Calculated properties

formula  space group  method  bulk modulus [GPa]
In2AlAs3  P-3m1  PET-OMAD-S (machine-learned potential)  69